the intermediate in the aqueous cleavage of the Si-N bond of Si(OH)3-NHSiH3 (a cluster model of silicon nitride) by HF with HCl, 3 further explicit waters, etchant at 1 mol/L, its parts already together, associative path; at this point: adduct by ωB97M-V/SMD//B3LYP-D4 -> WBI of the Si–N bond to the leaving group 0.43, IAO charge on the central Si atom 1.91 e, IAO partial charge of the leaving nitrogen atom -0.94 e, bond order (Wiberg) of the new Si–F linkage 0.52
amorphous-phase In$_2$O$_3$, O atom (bonded to 4 In; 2.82 Å from the defect) at an O vacancy holding two H (charge 0; as two H on metals; the missing O was bonded to 4 In; nearest metals In at 2.0 Å, In at 2.2 Å, In at 2.3 Å, In at 2.6 Å and In at 3.7 Å) by DFT-r2SCAN (remark: such values missed their lab check; a learned potential made the glass) -> electric quadrupole coupling constant C_Q of the O-17 nucleus 1.98 MHz, quadrupolar asymmetry 0.75
amorphous indium-zinc oxide (1:3 In:Zn), O atom (neighbours Zn at 1.98 Å (which has 4 O), Zn at 2.09 Å (4 O), In at 2.13 Å (5 O), In at 2.14 Å (5 O)), no defects, quench no. 3, restructured to lower energy, spectral broadening 1 eV, energy calibration based on the experimental peak position of ZnO by r2SCAN with half a core hole (remark: such values missed their lab check; a learned potential made the glass) -> photon energy at which the O K-edge absorption cross section first reaches 0.25 Mb 531.49 eV, normalized first moment of the O K-edge XAS spectrum over 528–548 eV 538.71 eV, oxygen K-edge absorption peak energy (1st of 3 peaks) 535.3 eV, E$_{peak}$ (O K-edge XAS, 2nd of 3 peaks) 537.3 eV, hν at O K-edge XAS peak 3 of 3 542.8 eV
O vacancy in a TiN(111)/orthorhombic Hf$_{0.5}$Zr$_{0.5}$O$_2$/TiN(111) stack with 5.6 extra O atoms per nm², 4.0 Å from the surface atomic plane of the electrode at interface 2, on an orthorhombic Hf$_{0.5}$Zr$_{0.5}$O$_2$ site coordinated to 2 Hf and 2 Zr, areal concentration 6.3×10¹³ cm⁻² by DFT-HSE06 (remark: one site in one model; includes a false magnetism of the electrode; far spins add noise; not checked against measurements) -> formation energy at the metal gate Fermi level, chemical potential from O$_2$ molecules 6.17 eV, ΔE$_{scav}$ for O from this site to an interstitial position in the bulk-like part of the electrode (< 0 favourable) 7.25 eV, energy cost of moving oxygen from this site into an existing nitrogen vacancy in the electrode (negative when favourable) 1.72 eV, energy to move O from this site to the nearer interface (negative if favorable) 2.32 eV
gas-phase reaction e + PH$_2$Br → PH$_2$ + Br⁺ + 2e by B2GP-PLYP-D3(BJ)//ωB97X-D3(BJ) (remark: not checked against measurements) -> reaction threshold energy from thermochemistry at 0 K 14.31 eV
bond scission of adsorbed CH$_2$C(CH)CH$_2$ that gives CH$_2$C(C)CH$_2$* and H* on molybdenum (111) by r2SCAN+rVV10//rev-vdW-DF2 (remark: the same calculation in rev-vdW-DF2 missed its lab check) -> reaction barrier measured from the adsorbed reactant 0.32 eV
SiMe3(NEt2) adsorbed on bare Ru(0001), not dissociated, surface concentration 0.99E14 cm-2 by r2SCAN+rVV10 -> minimum N-Ru distance between adsorbate N and surface Ru 2.51 angstrom, largest Δd(Si-N) on adsorption 0.087 angstrom, largest Δd(C-N) on adsorption 0.030 angstrom, largest Δd(C-H) on adsorption 0.022 angstrom
pair of neutral Fe and Ba atoms in vacuum, zero of energy at infinitely separated atoms, lowest electronic state obtained by scalar-relativistic PBE0 (remark: not checked against measurements) -> interaction energy ΔE$_{int}$ at 2.2 Å 0.135 eV
gaseous VOCl2⁻, triplet, anion of: dichlorooxovanadium by ωB97M-V//ωB97X-D3(BJ) (remark: the singlet is spin-contaminated, so the true gap is probably about twice this) -> singlet energy relative to the triplet (without ZPE) 0.34 eV
MoSi$_2$ (I4/mmm), free-standing (101) slab, 2.96 nm thick,, 30 atomic planes, both surfaces ending in Si 0.99 Å above the adjacent Mo plane as cut by DFT-r2SCAN (remark: not checked against measurements) -> energy per atom relative to the bulk crystal at 0 K 0.131 eV per atom, effective surface energy γ$_{eff}$ at 0 K (excess energy per nominal area) 2.33 J m-2
adsorbed CHCHO on Co(0001) by rev-vdW-DF2 (remark: this method missed its lab check) -> formation energy referenced to gas-phase CH$_4$, H$_2$O and H$_2$ 2.27 eV
otherwise H-covered Si0.75Ge0.25(001)-2×1, strained to the lattice of Si (−1.0%), reaction Si2H6(g) → SiH3* + SiH3* (dissociative adsorption) at the two atoms of one dimer (bare Ge and bare Ge), 2.36 nm² cell by transition-state theory on rev-vdW-DF2//r2SCAN+rVV10 (remark: r2SCAN+rVV10 missed its lab check on barriers; one random arrangement of the alloy) -> log10 of the reaction rate per free site in s⁻¹ from the gas at 1 Torr and 400 °C 1.0, log10 of the reaction rate per free site in s⁻¹ from the gas at 1 Torr and 600 °C 1.2, log10 of the reaction rate per free site in s⁻¹ from the gas at 1 Torr and 800 °C 1.3, log10 of the reaction rate per free site in s⁻¹ from the gas at 1 Torr and 1000 °C 1.5, log10 of the rate constant in s⁻¹ from the adsorbed state at 400 °C 8.8, log10 of the rate constant in s⁻¹ from the adsorbed state at 600 °C 9.4